Simulation summary

| Compound | Symmetry | Functional | Mixing energy relative to Pd2B and Pt2B in the Pnnm structure [meV/atom] |
|---|---|---|---|
| PdPt3B2 | Pm | RPA@r2SCAN | -14.70 |